LiGeSb (F-43m), wavelength: 250, thickness: 10; r2SCAN; CIELAB chroma C*_ab 0.00; fraction of incident solar radiation absorbed by a flat surface 9 %; luminous transmittance T_lum at a film thickness of 10 nm 19 %; spectral width of the hyperbolic region 0.00 eV
NbTe (Fm-3m), wavelength: 633, thickness: 10; r2SCAN; CIELAB chroma C*_ab 13; fraction of incident solar radiation absorbed by a flat surface 26 %; luminous transmittance in daylight (10 nm film) 34 %; spectral width of the hyperbolic region 0.00 eV; polarization contrast in reflectance at 633 nm 0 points; CIELAB a* − b* -16
Y2Pd6B (Fm-3m), wavelength: 633, thickness: 10; PBEsol; CIELAB chroma C*_ab 8; fraction of incident solar radiation absorbed by a flat surface 47 %; luminous transmittance in daylight (10 nm film) 23 %; spectral width of the hyperbolic region 0.00 eV; polarization contrast in reflectance at 633 nm 0 points
LiMgIn2 (P4/mmm); r2SCAN; CIELAB chroma C*_ab 11; a* (+ red, − green) 8; CIE b* -7; smallest principal plasma frequency ħω_p 7.78 eV; negative of the ratio of the real to the imaginary part of the permittivity at 250 nm 2.29; reflectance (250 nm) 75 %
Ca2Cu2Br (P63/mmc), wavelength: 633, thickness: 10; r2SCAN+rVV10; CIELAB chroma C*_ab 18; fraction of incident solar radiation absorbed by a flat surface 48 %; luminous transmittance T_lum at a film thickness of 10 nm 52 %; spectral width of the hyperbolic region 0.73 eV
YRuSn2 (Cmcm), wavelength: 633, thickness: 10; PBEsol; CIELAB chroma C*_ab 4; fraction of incident solar radiation absorbed by a flat surface 48 %; luminous transmittance in daylight (10 nm film) 21 %; spectral width of the hyperbolic region 0.00 eV; polarization contrast in reflectance at 633 nm 7 points; volume-normalized absorption cross-section of a small spherical particle in water, averaged over λ = 400–700 nm 12.4 μm² per μm³
CaSn3 (Pm-3m), wavelength: 633, thickness: 10; PBE; CIELAB chroma C*_ab 5; fraction of incident solar radiation absorbed by a flat surface 17 %; luminous transmittance T_lum at a film thickness of 10 nm 23 %; spectral width of the hyperbolic region 0.00 eV
CaNiGeH (P4/nmm), wavelength: 633, thickness: 10; PBEsol; CIELAB chroma C*_ab 10; fraction of incident solar radiation absorbed by a flat surface 49 %; luminous transmittance T_lum at a film thickness of 10 nm 46 %; spectral width of the hyperbolic region 0.49 eV
ordered Mg0.5Zn0.5P (P4/mmm), wavelength: 532, thickness: 10; PBEsol; CIELAB chroma C*_ab 16; fraction of incident solar radiation absorbed by a flat surface 30 %; luminous transmittance T_lum at a film thickness of 10 nm 46 %; spectral width of the hyperbolic region 0.00 eV
PdAu2 (I4/mmm), wavelength: 633, thickness: 10; r2SCAN; CIELAB chroma C*_ab 4; fraction of incident solar radiation absorbed by a flat surface 33 %; luminous transmittance in daylight (10 nm film) 29 %; spectral width of the hyperbolic region 0.00 eV; polarization contrast in reflectance at 633 nm 1 points
Mg2BC (P63/mmc); r2SCAN+rVV10; CIELAB chroma C*_ab 8; lightness L* 87; a* (+ red, − green) 7; CIE b* -4; smallest principal plasma frequency ħω_p 7.27 eV; fraction of incident solar radiation absorbed by a flat surface 20 %
NbPb4Se2 (P3m1), wavelength: 633, thickness: 10; r2SCAN+rVV10; CIELAB chroma C*_ab 1; fraction of incident solar radiation absorbed by a flat surface 33 %; luminous transmittance in daylight (10 nm film) 21 %; spectral width of the hyperbolic region 0.34 eV; polarization contrast in reflectance at 633 nm 5 points
RhPdSi (F-43m), wavelength: 633, thickness: 10; PBEsol; CIELAB chroma C*_ab 14; fraction of incident solar radiation absorbed by a flat surface 39 %; luminous transmittance in daylight (10 nm film) 27 %; spectral width of the hyperbolic region 0.00 eV; polarization contrast in reflectance at 633 nm 0 points; volume-normalized absorption cross-section of a small spherical particle in water, averaged over λ = 400–700 nm 20.3 μm² per μm³
Hf2BSe MAX phase, wavelength: 633, thickness: 10; r2SCAN; CIELAB chroma C*_ab 13; fraction of incident solar radiation absorbed by a flat surface 54 %; luminous transmittance T_lum at a film thickness of 10 nm 35 %; spectral width of the hyperbolic region 0.36 eV
SrPd (Pm-3m), wavelength: 633, thickness: 10; PBE; CIELAB chroma C*_ab 12; fraction of incident solar radiation absorbed by a flat surface 41 %; luminous transmittance T_lum at a film thickness of 10 nm 39 %; spectral width of the hyperbolic region 0.00 eV
SrCa3Pd (P4/mmm), wavelength: 633, thickness: 10; PBEsol; CIELAB chroma C*_ab 9; fraction of incident solar radiation absorbed by a flat surface 34 %; luminous transmittance in daylight (10 nm film) 56 %; spectral width of the hyperbolic region 0.00 eV; polarization contrast in reflectance at 633 nm 5 points; volume-normalized absorption cross-section of a small spherical particle in water, averaged over λ = 400–700 nm 56.7 μm² per μm³
Pt2ZnGa2Si (P-4m2), wavelength: 532, thickness: 10; PBEsol; CIELAB chroma C*_ab 25; fraction of incident solar radiation absorbed by a flat surface 26 %; luminous transmittance in daylight (10 nm film) 48 %; spectral width of the hyperbolic region 0.00 eV; polarization contrast in reflectance at 532 nm 9 points
YBiSe (P4/nmm), wavelength: 633, thickness: 10; PBE; CIELAB chroma C*_ab 4; fraction of incident solar radiation absorbed by a flat surface 46 %; luminous transmittance T_lum at a film thickness of 10 nm 38 %; spectral width of the hyperbolic region 1.28 eV
Cu2BeZn (P4/mmm), wavelength: 800, thickness: 10; PBE; CIELAB chroma C*_ab 36; fraction of incident solar radiation absorbed by a flat surface 21 %; luminous transmittance T_lum at a film thickness of 10 nm 61 %; spectral width of the hyperbolic region 0.00 eV
LiMgGa (P-62m), wavelength: 250, thickness: 10; PBE; CIELAB chroma C*_ab 2; fraction of incident solar radiation absorbed by a flat surface 28 %; luminous transmittance T_lum at a film thickness of 10 nm 12 %; spectral width of the hyperbolic region 0.00 eV
ZrTc2 (Fd-3m), wavelength: 633, thickness: 10; PBEsol; CIELAB chroma C*_ab 4; fraction of incident solar radiation absorbed by a flat surface 31 %; luminous transmittance in daylight (10 nm film) 8 %; spectral width of the hyperbolic region 0.00 eV; polarization contrast in reflectance at 633 nm 0 points; volume-normalized absorption cross-section of a small spherical particle in water, averaged over λ = 400–700 nm 8.4 μm² per μm³
MgCuIn (Pnma), wavelength: 633, thickness: 10; r2SCAN; CIELAB chroma C*_ab 3; fraction of incident solar radiation absorbed by a flat surface 28 %; luminous transmittance in daylight (10 nm film) 12 %; spectral width of the hyperbolic region 0.15 eV; polarization contrast in reflectance at 633 nm 11 points; volume-normalized absorption cross-section of a small spherical particle in water, averaged over λ = 400–700 nm 9.2 μm² per μm³
MoRh2Al2Ge3 (P-1), wavelength: 633, thickness: 10; r2SCAN; CIELAB chroma C*_ab 2; fraction of incident solar radiation absorbed by a flat surface 53 %; luminous transmittance in daylight (10 nm film) 27 %; spectral width of the hyperbolic region 0.00 eV; polarization contrast in reflectance at 633 nm 6 points
Ca3Cd2 (P4/mbm), wavelength: 633, thickness: 10; PBE; CIELAB chroma C*_ab 9; fraction of incident solar radiation absorbed by a flat surface 24 %; luminous transmittance in daylight (10 nm film) 59 %; spectral width of the hyperbolic region 0.00 eV; polarization contrast in reflectance at 633 nm 1 points